## trigonal Fe₆N (P3̄1m)
SevenNet-l3i5 (machine-learned potential) results
lowest optical phonon at the zone centre (negative if imaginary): 110.8 cm⁻¹

## Hg5Se4Te (R3m)
SevenNet-0 (machine-learned potential) results
lowest optical phonon at the zone centre (negative if imaginary): 13.85 cm⁻¹

## orthorhombic Mn₃Bi (Cmcm)
MACE-MPA-0 (machine-learned potential) results
lowest optical phonon at the zone centre (negative if imaginary): 58.38 cm⁻¹

## tetragonal Ta₄RuFe₃ (P4/mmm)
GGA-PBEsol results
lowest optical phonon at the zone centre (negative if imaginary): 100.9 cm⁻¹

## TaSSe, nanosheet, uniaxial strain of +2% parallel to the shortest primitive vector
r²SCAN results
lowest optical phonon at the zone centre (negative if imaginary): 158.7 cm⁻¹

## ZrSi5CGe5 (P3m1)
PET-OMat-S (machine-learned potential) results
lowest optical phonon at the zone centre (negative if imaginary): -31.87 cm⁻¹

## orthorhombic Ba₅Mg (Cmmm)
PET-OMat-S (machine-learned potential) results
lowest optical phonon at the zone centre (negative if imaginary): 15.47 cm⁻¹

## orthorhombic MgCdZnHgS₄ (Pmm2)
PBEsol+D3(BJ) results
lowest optical phonon at the zone centre (negative if imaginary): 24.46 cm⁻¹

## MnFeNi4Ga2 (P4/mmm)
DFT-LDA results
lowest optical phonon at the zone centre (negative if imaginary): 149.7 cm⁻¹

## Cu3Sn2Sb (P4/mmm)
PET-OMAD-S (machine-learned potential) results
lowest optical phonon at the zone centre (negative if imaginary): -29.53 cm⁻¹

## cubic CoPdAs (F4̄3m)
DFT-LDA results
lowest optical phonon at the zone centre (negative if imaginary): 206.8 cm⁻¹

## MgTaO3 (Cmcm)
SevenNet-0 (machine-learned potential) results
lowest optical phonon at the zone centre (negative if imaginary): -81.68 cm⁻¹

## monoclinic C₇H₃F₂As (P2₁/m)
PET-MAD-S 1.6+D3(BJ) (machine-learned potential) results
remark: doubtful: it relaxed to a cell whose proportions differ from the given one's by over 8%
lowest optical phonon at the zone centre (negative if imaginary): 37.52 cm⁻¹

## HfV6P4 (P-6m2)
MACE-MPA-0 (machine-learned potential) results
lowest optical phonon at the zone centre (negative if imaginary): 85.46 cm⁻¹

## tetragonal CdPbSeTe (P4/nmm)
PET-MAD-S 1.6 (machine-learned potential) results
lowest optical phonon at the zone centre (negative if imaginary): -85.73 cm⁻¹

## hexagonal ordered Si₀.₅Ge₀.₅ (P6̄m2), under biaxial strain of +1.5% in the (101̄0) plane, other dimensions fixed
r²SCAN results
lowest optical phonon at the zone centre (negative if imaginary): 66.75 cm⁻¹

## monoclinic XeC₂O₄F₂ (C2/m), under biaxial strain of -4.5% in the (100) plane, other dimensions fixed
rVV10 results
lowest optical phonon at the zone centre (negative if imaginary): 60.68 cm⁻¹

## orthorhombic Y₂TaAs₃O (Immm)
HSE results
lowest optical phonon at the zone centre (negative if imaginary): -84.35 cm⁻¹

## Zr2Au2C (R-3m)
MACE-MPA-0 (machine-learned potential) results
lowest optical phonon at the zone centre (negative if imaginary): 57.25 cm⁻¹

## rhombohedral Cd₅Hg₂Te₇ (R3m)
MACE-MPA-0 (machine-learned potential) results
lowest optical phonon at the zone centre (negative if imaginary): 14.14 cm⁻¹

## triclinic C₁₆H₁₂N₈Te₂ (P1̄)
PET-OMat-S+D3(BJ) (machine-learned potential) results
lowest optical phonon at the zone centre (negative if imaginary): 45.64 cm⁻¹

## monoclinic C₁₈H₁₀Cl₂N₂O₄ (P2₁/c), at 6 GPa
rVV10 results
lowest optical phonon at the zone centre (negative if imaginary): 54.85 cm⁻¹

## tetragonal Zn₂InBi₂ (I4/mmm)
PET-OMAD-S (machine-learned potential) results
lowest optical phonon at the zone centre (negative if imaginary): 44.86 cm⁻¹

## orthorhombic Zr₃Ni₄Ge₄ (Immm)
SevenNet-l3i5 (machine-learned potential) results
lowest optical phonon at the zone centre (negative if imaginary): 63.76 cm⁻¹

## monoclinic Mg₂WN₃ (C2/c)
GGA-PBEsol results
lowest optical phonon at the zone centre (negative if imaginary): -78.15 cm⁻¹

## rhombohedral CaSnC₂O₆ (R3̄)
DFT-LDA results
lowest optical phonon at the zone centre (negative if imaginary): -38.53 cm⁻¹

## tetragonal Hf₅Ni₄Ge (P4/mmm)
PET-OMat-S (machine-learned potential) results
lowest optical phonon at the zone centre (negative if imaginary): 24.72 cm⁻¹

## trigonal Ge₂MgSSe₂ (P3̄m1)
r²SCAN results
lowest optical phonon at the zone centre (negative if imaginary): -72.25 cm⁻¹

## hexagonal AuZnAs (P6₃mc)
PET-OMat-S (machine-learned potential) results
lowest optical phonon at the zone centre (negative if imaginary): 28.73 cm⁻¹

## trigonal Fe₂Al₂Si (P3̄m1)
GGA-PBEsol results
lowest optical phonon at the zone centre (negative if imaginary): 181.6 cm⁻¹

## B1 lead sulphide, ε_biax = +0.5% in the (110) plane
AM05 results
lowest optical phonon at the zone centre (negative if imaginary): 71.30 cm⁻¹

## rhombohedral potassium monoxide (R3̄m)
GGA-PBEsol results
lowest optical phonon at the zone centre (negative if imaginary): 59.05 cm⁻¹